compound, symmetry, functional, result
Li4MgSn2S7, "Cc, #9", HSE06 with spin-orbit coupling, calculated band gap 3.4 eV
RbTaSe3, "Cmc21, #36", r2SCAN+rVV10, net magnetic moment 0.0 μB/atom
Ca2H(BH4)3, P1, r2SCAN meta-GGA, density 1.09 g/cm³; energy above competing phases 38 meV/atom; cohesive energy 3.34 eV/atom
KSb(BO3)2, "R-3c, #167", r2SCAN meta-GGA, net magnetic moment 0.0 μB/atom